{"formula": "monoclinic HfO₂(1̄11) hydroxylated to 2.3 bridged and 2.3 terminal OH groups/nm²", "case": "C atom (in C5H9O2; bonded to 4 C) of reacted tBuCOOH (split into C5H9O2 (on Hf) and H (on O)), surface coverage 0.76 nm⁻²", "xc": "r2SCAN ΔSCF on r2SCAN+rVV10 geometries", "remark": "its lab check passed, but had no case like this; other products may be lower", "core-level C 1s binding energy (from the vacuum level of the adsorbate-free surface, calibrated to one measured line) [eV]": 290.60}
{"formula": "bare MgO(100)", "case": "C atom (bonded to 3 H and N; one of 4 alike) of intact adsorbed Zr(NEtMe)4, coverage 0.71 per nm²", "xc": "PBEsol ΔSCF on r2SCAN+rVV10 geometries", "remark": "its lab check passed, but had no case like this", "core-level C 1s binding energy (from the vacuum level of the adsorbate-free surface, calibrated to one measured line) [eV]": 289.90}
{"formula": "clean cubic TaN(100) in a distorted geometry", "case": "C atom (bonded to 3 H and C) of intact adsorbed EtSH, surface coverage 0.65 nm⁻²", "xc": "r2SCAN ΔSCF on r2SCAN+rVV10 geometries", "remark": "its lab check passed, but had no case like this; the thin slab distorts; the surface is metastable, as it has a lower form; the slab is probably too thin, so it may be 0.4 eV off; a charge-transfer final state, so the main line may lie higher", "core-level C 1s binding energy (from the Fermi level, calibrated to one measured line) [eV]": 286.70}
{"formula": "0.25 ML O(fcc)/Ir(111)-(2×2)", "case": "C atom (in C3H5O; bonded to O and C, and to O of the surface) of reacted EtCOOH (split into C3H5O (on Ir and O) and OH (on Ir)), surface coverage 0.98 nm⁻²", "xc": "RPBE ΔSCF on r2SCAN+rVV10 geometries", "remark": "its lab check passed, but had no case like this; other products may be lower", "core-level C 1s binding energy (from the Fermi level, calibrated to one measured line) [eV]": 286.79}
{"formula": "pristine Cu(111)", "case": "C atom (bonded to 3 H and C) of intact adsorbed BuOH, surface coverage 1.14 nm⁻²", "xc": "PBEsol ΔSCF on r2SCAN+rVV10 geometries", "remark": "its lab check passed, but had no case like this; the hole is probably overscreened in this small cell", "core-level C 1s binding energy (from the Fermi level, calibrated to one measured line) [eV]": 284.55}
{"formula": "bare amorphous InGaZnO4", "case": "C atom (bonded to 2 O, and to O of the surface) of intact adsorbed CO2, coverage 0.86 per nm²", "xc": "PBEsol ΔSCF on r2SCAN+rVV10 geometries", "remark": "its lab check passed, but had no case like this; one small patch, and a learned potential made the glass; a bond of the surface opens; less sure, as electrons probably drifted into a level that the hole pulls down", "core-level C 1s binding energy (from the vacuum level of the adsorbate-free surface, calibrated to one measured line) [eV]": 295.33}
{"formula": "(2×2)-O_hcp/Ru(0001) at θ_O = 0.25", "case": "C atom (in C6H5S; bonded to H and 2 C, and to Ru of the surface; C-C 1.44 to 1.45 Å, C-surface Ru 2.20 Å; one of 3 alike) of reacted PhSH (split into C6H5S (on O and Ru) and H (on Ru)), surface coverage 0.99 nm⁻²", "xc": "PBEsol ΔSCF on r2SCAN+rVV10 geometries", "remark": "its lab check passed, but had no case like this; other products may be lower", "core-level C 1s binding energy (from the Fermi level, calibrated to one measured line) [eV]": 284.02}
{"formula": "a-SiO₂ (4.1 OH/nm²)", "case": "C atom (in C11H24HfN3; bonded to 3 H and N; one of 6 alike) of reacted HfCp(NMe2)3 (turned into C11H24HfN3 (with H from the slab, on O)), surface coverage 0.69 nm⁻²", "xc": "HSE06 ΔSCF on r2SCAN+rVV10 geometries", "remark": "its lab check passed, but had no case like this; one small patch, and a learned potential made the glass; the surface is metastable, as it has a lower form; other products may be lower", "core-level C 1s binding energy (from the vacuum level of the adsorbate-free surface, calibrated to one measured line) [eV]": 290.44}
{"formula": "pristine Mo(110)", "case": "C atom (in C6H14N; bonded to H, N and 2 C; one of 2 alike) of the adsorbed product of the step SiH3(NiPr2) → SiH3* + NiPr2*, surface coverage 0.89 nm⁻²", "xc": "RPBE ΔSCF on r2SCAN+rVV10 geometries", "remark": "its lab check passed, but had no case like this; the product may have lower forms", "core-level C 1s binding energy (from the Fermi level, calibrated to one measured line) [eV]": 285.60}
{"formula": "amorphous Al2O3 with 7.2 F per nm²", "case": "C atom (bonded to 3 H and N; one of 2 alike) of intact adsorbed HNMe2, coverage 0.90 per nm²", "xc": "PBEsol ΔSCF on r2SCAN+rVV10 geometries", "remark": "its lab check passed, but had no case like this; one small patch, and a learned potential made the glass; the surface is metastable, as it has a lower form", "core-level C 1s binding energy (from the vacuum level of the adsorbate-free surface, calibrated to one measured line) [eV]": 292.38}
{"formula": "gaseous N,N'-diisopropylformamidine (HiPr-fmd)", "case": "C atom (bonded to 3 H and C; the lower in binding energy of 2 such; one of 2 alike), isolated molecule", "xc": "PBEsol ΔSCF on r2SCAN+rVV10 geometries", "core-level C 1s binding energy (from the vacuum level, calibrated to one measured line) [eV]": 290.01, "core-level C 1s binding-energy shift (relative to C bonded to 4 H in gaseous CH4) [eV]": -0.83}
{"formula": "bare W(110)", "case": "C atom (in C3H9Si; bonded to 3 H and Si, and to W of the surface; one of 2 alike) of the adsorbed product of the step SiMe3(NMe2) → SiMe3* + NMe2*, coverage 0.88 per nm²", "xc": "PBEsol ΔSCF on r2SCAN+rVV10 geometries", "remark": "its lab check passed, but had no case like this; the product may have lower forms", "core-level C 1s binding energy (from the Fermi level, calibrated to one measured line) [eV]": 284.02}
{"formula": "gaseous triethoxyborane (B(OEt)3)", "case": "C atom (bonded to 2 H, O and C; one of 3 alike), gas phase, single molecule", "xc": "r2SCAN ΔSCF on r2SCAN+rVV10 geometries", "core-level C 1s binding energy (from the vacuum level, calibrated to one measured line) [eV]": 292.01, "core-level C 1s binding-energy shift (relative to C bonded to 4 H in gaseous CH4) [eV]": 1.17, "initial-state part of the C 1s shift (relative to C bonded to 4 H in gaseous CH4) [eV]": 1.82, "final-state (screening) part of the C 1s shift (relative to C bonded to 4 H in gaseous CH4) [eV]": -0.65}
{"formula": "gaseous N,N'-dimethyl-2,4-pentanediimine (enamine) (Hnacnac)", "case": "C atom (bonded to 3 H and N; C-N 1.44 Å), isolated molecule", "xc": "PBEsol ΔSCF on r2SCAN+rVV10 geometries", "core-level C 1s binding energy (from the vacuum level, calibrated to one measured line) [eV]": 291.55, "core-level C 1s binding-energy shift (relative to C bonded to 4 H in gaseous CH4) [eV]": 0.71}
{"formula": "gaseous tetraethoxozirconium (Zr(OEt)4)", "case": "C atom (bonded to 2 H, O and C; one of 4 alike), gas phase, single molecule", "xc": "RPBE ΔSCF on r2SCAN+rVV10 geometries", "remark": "its lab check passed, but lacked some of these elements", "core-level C 1s binding energy (from the vacuum level, calibrated to one measured line) [eV]": 291.66, "core-level C 1s binding-energy shift (relative to C bonded to 4 H in gaseous CH4) [eV]": 0.82}
{"formula": "clean (100) surface of silicon with p(2×2) ordering of buckled dimers", "case": "C atom (bonded to 2 H, and to 2 Si of the surface) of intact adsorbed CH2, surface coverage 0.85 nm⁻²", "xc": "HSE06 ΔSCF on r2SCAN+rVV10 geometries", "core-level C 1s binding energy (from the vacuum level of the adsorbate-free surface, calibrated to one measured line) [eV]": 288.60}
{"formula": "bare, unpassivated (100) TiN", "case": "C atom (bonded to 2 H, C and Ru; one of 2 alike) of intact adsorbed tricarbonyl(2,3-dimethylbutadiene)ruthenium, surface coverage 0.86 nm⁻²", "xc": "RPBE ΔSCF on r2SCAN+rVV10 geometries", "remark": "its lab check passed, but had no case like this; the hole is probably overscreened in this small cell; a charge-transfer final state, so the main line may lie higher", "core-level C 1s binding energy (from the Fermi level, calibrated to one measured line) [eV]": 284.37}
{"formula": "gaseous (bis(trimethylsilyl)amido)diethylindium (InEt2(hmds))", "case": "C atom (bonded to 2 H, C and In; one of 2 alike), gas phase, single molecule", "xc": "PBEsol ΔSCF on r2SCAN+rVV10 geometries", "remark": "its lab check passed, but lacked some of these elements", "core-level C 1s binding energy (from the vacuum level, calibrated to one measured line) [eV]": 289.58, "core-level C 1s binding-energy shift (relative to C bonded to 4 H in gaseous CH4) [eV]": -1.26}
{"formula": "gaseous chlorodimethylaluminium (AlMe2Cl)", "case": "C atom (bonded to 3 H and Al; one of 2 alike), gas phase, single molecule", "xc": "PBEsol ΔSCF on r2SCAN+rVV10 geometries", "remark": "its lab check passed, but lacked some of these elements", "core-level C 1s binding energy (from the vacuum level, calibrated to one measured line) [eV]": 290.00, "core-level C 1s binding-energy shift (relative to C bonded to 4 H in gaseous CH4) [eV]": -0.84}
{"formula": "Si₀.₅Ge₀.₅(100)-(2×1):H with one H per dimer atom", "case": "C atom (in C7H7O; bonded to 2 H, O and C) of reacted benzaldehyde (turned into C7H7O (with H from the slab, on Si)), surface coverage 0.82 nm⁻²", "xc": "PBEsol ΔSCF on r2SCAN+rVV10 geometries", "remark": "its lab check passed, but had no case like this; one random arrangement of the alloy; other products may be lower", "core-level C 1s binding energy (from the vacuum level of the adsorbate-free surface, calibrated to one measured line) [eV]": 291.06}
{"formula": "hydroxylated m-ZrO₂(1̄11) slab with 4.5 bridge-bonded OH per nm² of surface", "case": "C atom (bonded to 3 H and C; one of 2 alike) of intact adsorbed iPrOH, surface coverage 0.75 nm⁻²", "xc": "HSE06 ΔSCF on r2SCAN+rVV10 geometries", "remark": "its lab check passed, but had no case like this; a bond of the surface opens", "core-level C 1s binding energy (from the vacuum level of the adsorbate-free surface, calibrated to one measured line) [eV]": 289.87}
{"formula": "bare, unpassivated (101̄0) GaN", "case": "C atom (in C2H6N; bonded to 3 H and N; one of 2 alike) of the adsorbed product of the step Hf(NMe2)4 → Hf(NMe2)3* + NMe2*, surface coverage 1.01 nm⁻²", "xc": "PBEsol ΔSCF on r2SCAN+rVV10 geometries", "remark": "its lab check passed, but had no case like this; the product may have lower forms", "core-level C 1s binding energy (from the vacuum level of the adsorbate-free surface, calibrated to one measured line) [eV]": 290.33}
{"formula": "bare Co(0001)", "case": "C atom (bonded to H and 2 C) of intact adsorbed aniline, coverage 1.19 per nm²", "xc": "PBEsol ΔSCF on r2SCAN+rVV10 geometries", "remark": "its lab check passed, but had no case like this", "core-level C 1s binding energy (from the Fermi level, calibrated to one measured line) [eV]": 284.82}
{"formula": "gaseous (2,4-dimethylpentadienyl)(ethylcyclopentadienyl)ruthenium (Ru(EtCp)(dmpd))", "case": "C atom (bonded to 3 H and C; C-C 1.52 Å), gas phase, single molecule", "xc": "HSE06 ΔSCF on r2SCAN+rVV10 geometries", "remark": "its lab check passed, but lacked some of these elements", "core-level C 1s binding energy (from the vacuum level, calibrated to one measured line) [eV]": 290.23, "core-level C 1s binding-energy shift (relative to C bonded to 4 H in gaseous CH4) [eV]": -0.61}
{"formula": "gaseous benzotriazole", "case": "C atom (bonded to H and 2 C; C-C 1.38 to 1.41 Å; the higher in binding energy of 2 such), gas phase, single molecule", "xc": "HSE06 ΔSCF on r2SCAN+rVV10 geometries", "core-level C 1s binding energy (from the vacuum level, calibrated to one measured line) [eV]": 290.68, "core-level C 1s binding-energy shift (relative to C bonded to 4 H in gaseous CH4) [eV]": -0.16}
{"formula": "clean Si-Co-Si trilayer-terminated CoSi₂(111)", "case": "C atom (in CH3; bonded to 3 H, and to Si of the surface; one of 2 alike) of reacted AlMe3 (split into CH3Al (on Co and Si) and 2 × CH3 (on Si)), surface coverage 0.91 nm⁻²", "xc": "r2SCAN ΔSCF on r2SCAN+rVV10 geometries", "remark": "its lab check passed, but had no case like this; other products may be lower", "core-level C 1s binding energy (from the Fermi level, calibrated to one measured line) [eV]": 283.34}
{"formula": "hydroxylated anatase TiO2(001), with 4.7 terminal OH per nm²", "case": "C atom (in C5H16NSi, which has no bond to the surface; bonded to 3 H and N; one of 2 alike) of reacted SiMe3(NMe2) (turned into C5H16NSi (with H from the slab, with no bond to the surface)), coverage 0.78 per nm²", "xc": "r2SCAN ΔSCF on r2SCAN+rVV10 geometries", "remark": "its lab check passed, but had no case like this; the real surface's full reconstruction is left out; other products may be lower", "core-level C 1s binding energy (from the vacuum level of the adsorbate-free surface, calibrated to one measured line) [eV]": 292.12}
{"formula": "bare, unpassivated (110) RuAl", "case": "C atom (bonded to 3 H and S) of intact adsorbed MeSH, surface coverage 1.00 nm⁻²", "xc": "r2SCAN ΔSCF on r2SCAN+rVV10 geometries", "remark": "its lab check passed, but had no case like this; at best metastable, as a reacted form is lower", "core-level C 1s binding energy (from the Fermi level, calibrated to one measured line) [eV]": 285.01}
{"formula": "bare NiAl(110)", "case": "C atom (bonded to H, 2 C and Co; one of 5 alike) of intact adsorbed CoCp(CO)2, coverage 1.08 per nm²", "xc": "r2SCAN ΔSCF on r2SCAN+rVV10 geometries", "remark": "its lab check passed, but had no case like this", "core-level C 1s binding energy (from the Fermi level, calibrated to one measured line) [eV]": 284.39}